According to DFT (PBE), lonsdaleite (C) [P63/mmc] (-2% biaxial strain in the (0001) plane) has a hole effective mass (harmonic mean over directions) of 0.455 m₀, a strain energy per atom of 20.05 meV/atom and a half-trace of the in-plane stress tensor (compression negative) of -28.15 GPa. In the lab, unstrained C (diamond, Fd-3m) shows a hole mass of 0.75 m_e (300 K, density-of-states).
At the mBJ level, O₃SiSn [Amm2, #38] shows a hole effective mass (harmonic mean over directions) of 1.242 m₀.
At the optB88-vdW level, Ti2Pt2GeSi [R3m] shows a hole effective mass (harmonic mean over directions) of 0.719 m₀.
At the r2SCAN+D3(BJ)-ATM level, Cd₂S₃Te₃Zn₄ [Cm, #8] (under biaxial strain of +3% in the (001) plane) shows a hole effective mass (harmonic mean over directions) of 0.300 m₀.
According to PBE+SOC, half-Heusler GePtTi (under biaxial strain of +1.6% in the (001) plane) has a hole effective mass (harmonic mean over directions) of 0.653 m₀.
At the DFT (PBEsol) level, InAl5N6 [Cm] (+2.4% biaxial strain in the (100) plane) (remark: doubtful) shows a hole effective mass (harmonic mean over directions) of 0.797 m₀.
At the PW91 level, InB2AlN4 [P3m1] shows a hole effective mass (harmonic mean over directions) of 0.814 m₀.
According to DFT (r2SCAN), CaCdMg₂Se₄ [Cm, #8] ((001) biaxial strain, ε∥ = +3%, ε⊥ = 0) has a hole effective mass (harmonic mean over directions) of 0.863 m₀, a strain energy per atom of 14.58 meV/atom and a half-trace of the in-plane stress tensor (compression negative) of 2.627 GPa.
At the DFT (PBEsol) level, O₆SnSr₂Zr [I4/m, #87] (under biaxial strain of +2% in the (110) plane) (remark: doubtful) shows a hole effective mass (harmonic mean over directions) of 1.993 m₀.
At the DFT (PBEsol) level, CdPbSSe [Pmm2, #25] (keeping the PbZnSSe lattice) shows a hole effective mass (harmonic mean over directions) of 0.573 m₀.
According to DFT (PBEsol), CaMgGe [F-43m] has a hole effective mass (harmonic mean over directions) of 1.027 m₀, a G_VRH of 30.46 GPa, a Hill Young's modulus EH of 74.32 GPa, a stiffness matrix element C11 of 97.92 GPa and a stiffness matrix element C12 of 17.39 GPa.
According to DFT (PBE), Mg₂SSe [P4/mmm, #123] (uniaxially strained by -1.5% along [110]) has a hole effective mass (harmonic mean over directions) of 0.404 m₀, a strain energy per atom of 1.744 meV/atom and a uniaxial stress (tension positive) of -1.848 GPa.
At the DFT (PBEsol) level, MgO₆Zn₅ [P3m1, #156] ([11̄00] axis strained by +3%, remaining dimensions unchanged) shows a hole effective mass (harmonic mean over directions) of 0.548 m₀, a strain energy per atom of 6.418 meV/atom and a uniaxial stress (tension positive) of 5.908 GPa.
At the PBE+D3(BJ)+SOC level, B1 CsI (under biaxial strain of -1.5% in the (001) plane) shows a hole effective mass (harmonic mean over directions) of 1.004 m₀, a strain energy per atom of 2.497 meV/atom and a half-trace of the in-plane stress tensor (compression negative) of -0.488 GPa.
At the DFT (PBEsol) level, Ba₂LaNbO₆ [C2/m, #12] (under biaxial strain of -0.8% in the (010) plane) (remark: doubtful) shows a hole effective mass (harmonic mean over directions) of 1.447 m₀.
At the PBE+D4 level, Cd₄S₆Si [Cc, #9] ([010]–[001] shear strain: +1.5%) shows a hole effective mass (harmonic mean over directions) of 1.331 m₀.